1. near-interface La_Al in an a-Al$_2$O$_3$/a-InGaZnO$_4$ stack, 0.7 Å into the amorphous InGaZnO4 from interface 2, at a site bonded to 4 O: TASK (remark: one site in one model; shallow levels aren't counted; includes a wider rearrangement of the stack) thermodynamically stable charge state for all Fermi levels in the gap of amorphous InGaZnO$_4$ 0.00 e
2. added fluorine atom in amorphous Ta$_{50}$C$_{25}$N$_{25}$, in one cell, at the most stable site, with nearby atoms Ta 2.08, Ta 2.14, Ta 2.50, Ta 2.65 Å away: DFT-r2SCAN (remark: a learned potential made the glass) Bader effective charge of F -0.82 e, approximate V̄_F per atom 8.9 Å³, maximum host-atom displacement d$_{max}$ (found for nitrogen) 0.52 Å
3. polar orthorhombic (Pca21) ZrO2 with La on 6.25% of the cation sites and Mo on 3.12% of the cation sites, stress-free, one quasi-random Zr29La2MoO64 cell, uniform polarization reversal with oxygen crossing the cation planes, through Pbcm: HSE06 on r2SCAN+rVV10 geometries computed E$_{gap}$ (at the transition state) 3.21 eV
4. argutite (germanium dioxide), Ga dopant on a Ge site next to an Al dopant on a Ge site (Ga$_\text{Ge}$–Al$_\text{Ge}$), charge -1, spin 1/2, about Cs symmetry, nucleus: Al with 6 O at 1.84 to 1.98 Å, part of the defect, 1.98 Å from the atom with the most spin: DFT-HSE06 ²⁷Al C$_Q$ -4.29 MHz, quadrupolar asymmetry parameter η$_Q$ 0.65, integrated spin magnetization in the atom's Voronoi volume -0.007 electrons, integrated s spin density inside the atomic PAW sphere -0.002 electrons, N$_p$↑ − N$_p$↓ in the atom's PAW sphere -0.004 electrons, d contribution to the site's PAW-sphere spin magnetisation -0.002 electrons
5. diamond-cubic Ge [Fd-3m], Al on Ge's site next to S on Ge's site, net spin 0 μB at charge +1 and 1 μB at charge 0: HISS ΔQ (+1/0) 1.37 amu^½ Å, ΔR$_{max}$ between charge states +1 and 0 0.06 Å
6. germanium interstitial in amorphous ZrO$_2$, charge +4, Fermi level at mid-gap, mean over cells' lowest sites: r2SCAN+rVV10 on r2SCAN geometries (remark: not checked against measurements; a learned potential made the glass) solution energy with bulk germanium as the reference state -0.45 eV, solution energy with a gas-phase Ge atom as reference -4.51 eV
7. clean GaP(110), reaction H2O(g) → OH* + H* (dissociative adsorption; OH goes to the Ga atom and H to the P atom) at two bonded surface atoms (bare Ga and bare P), 1.25 nm² cell: r2SCAN+rVV10 Δμ$_z$ per cell at the TS relative to the surface before reaction (z along the outward normal) 0.11 e Å, change in the supercell's outward dipole moment upon forming the adsorbed products from the surface before the step -0.13 e Å
8. rhodium substituted for one aluminum atom 2.7 Å beneath the aluminum-terminated (110) surface of gamma TiAl, indices of the four-atom cell: BEEF-vdW on rescaled rev-vdW-DF2 geometries (remark: the same calculation in rev-vdW-DF2 missed its lab check on pure metals) Rh-for-Al substitution energy vs. solid rhodium and aluminum -0.62 eV, segregation energy E$_{seg}$ with respect to the same type of site at a depth of 5.5 Å (negative if this site is favoured) -0.07 eV
9. amorphous indium gallium oxide with an atomic In:Ga ratio of 3:1, O atom (bonded to 3 In and 1 Ga; 3.05 Å from the defect) at interstitial H (charge +1; as a hydroxyl; nearest metals In at 2.5 Å, In at 2.7 Å, In at 2.9 Å, In at 3.0 Å and In at 3.1 Å): DFT-r2SCAN (remark: such values missed their lab check; a learned potential made the glass) ¹⁷O NMR quadrupolar coupling parameter C_Q 2.82 MHz, η$_Q$ 0.80
10. Si-Ge bond breaking by F⁻(aq) in SiGe modeled as a SiH$_2$(GeH$_3$)-GeH$_3$ cluster, 2 further explicit waters, etchant at 1 mol/L, associative path: ωB97M-V/SMD//B3LYP-D4 (remark: this method missed its lab check) Gibbs energy change ΔG for forming the prereaction complex from the separated reactants at 25 °C 34.0 kJ/mol, Gibbs free energy of the first transition state (Si-F bond formation) relative to the separated reactants at 25 °C 54.5 kJ/mol, free-energy difference at 25 °C (first intermediate, an adduct, minus separated reactants) 27.7 kJ/mol, ΔG(separated reactants → Int2) at 25 °C, with the bond cleaved and a new substituent on the central atom 51.0 kJ/mol, relative Gibbs energy of IM3 at 25 °C (bond broken, new group bound to the center, separated reactants = 0) 50.5 kJ/mol, ΔG(TS4) vs. separated reactants (H transfer, 25 °C) 63.2 kJ/mol
11. a free-standing (101) film of 6 cation layers cut from tetragonal (P42/nmc) HfO2, indexed on a 3.6 × 3.6 × 5.2 Å cell, bare, doped with 1 Ti for Hf per 45 Å² cell, dopants in the second cation layer: r2SCAN+rVV10 (remark: not checked against measurements; the doped film is only metastable) layer-resolved mean bond-vector change on doping, cation layer 1 from the dopant side 0.24 Å, layer-resolved mean bond-vector change on doping, cation layer 2 from the dopant side 0.17 Å, layer-resolved mean bond-vector change on doping, cation layer 3 from the dopant side 0.08 Å, layer-resolved mean bond-vector change on doping, cation layer 4 from the dopant side 0.02 Å, layer-resolved mean bond-vector change on doping, cation layer 5 from the dopant side 0.01 Å, layer-resolved mean bond-vector change on doping, cation layer 6 from the dopant side 0.00 Å
12. reaction Ti(N(CH3)2)3(Cp)* → Ti(N(CH3)2)2(Cp)* + N(CH3)2* on Si/Ti-terminated C54-TiSi2(131) (axes a < b < c): RPBE//rev-vdW-DF2 (remark: an adsorbate's ring lies on the surface, and has nearly left its metal; the reactant is unbound in this method, so this means little) E$_a$ from the adsorbed reactant 0.86 eV
13. individual Co atom on the (100) surface of Fe: RPBE distance to the closest Fe atom at the transition state for the easiest surface hop 2.21 Å, height above the topmost atom of the clean surface at the saddle point of the lowest-barrier hop 1.22 Å, Bader charge at the saddle point for the most favorable hop -0.14 e, unsigned Hirshfeld spin moment of the adatom in the transition state for the easiest hop 2.13 μ_B
14. a-SiO$_2$ (4.1 OH/nm²), reaction O-H* + O-SnMe(NMe2)2* → (O)2SnMe(NMe2)* + HNMe2 (later ligand exchange; following O-H* + SnMe(NMe2)3 → O-SnMe(NMe2)2* + HNMe2; the grafted Sn is bonded to one O of the surface), 1.45 nm² cell: HSE06-D3(BJ)//r2SCAN+rVV10 (remark: one patch of a glass that a learned potential made) vacuum-referenced LUMO level of the slab after the step and desorption of any gaseous product -1.48 eV
15. ligand exchange between RhCl₃ and SiH₃N(CH₃)₂ to give Rh(N(CH₃)₂)Cl₂ and SiH₃Cl in the gas phase: transition-state theory with Eckart tunneling on ωB97M-V//ωB97X-D3(BJ) (remark: not checked against measurements; in ωB97M-V at 300 °C it's limited by collisions, so only an upper bound; a ground state's spin is unsure; part of the path wasn't followed, so the barrier may be higher; needs a change of spin, so may be far slower; overstated, as the saddle lies below the reactants) log₁₀ reaction probability per collision (100 °C, singlet surface, high-pressure limit) 0.0, log₁₀ reaction probability per collision (200 °C, singlet surface, high-pressure limit) 0.0, log₁₀ reaction probability per collision (300 °C, singlet surface, high-pressure limit) 0.0, log₁₀ reaction probability per collision (400 °C, singlet surface, high-pressure limit) 0.0
16. InF$_3$ (01-12), ligand transfer F* + AlCl3 → Cl* + AlFCl2, which hands Cl to a top In atom (originally bonded to 6 F), 1.17 nm² cell: HSE06-D3(BJ)//r2SCAN+rVV10 (remark: r2SCAN+rVV10 missed its lab check on barriers; a higher saddle may lie on the way; a lower path may exist; a more strongly bound state lies off this path) max_(i<j) (E$_j$ − E$_i$) along the reaction path, including desorption 1.82 eV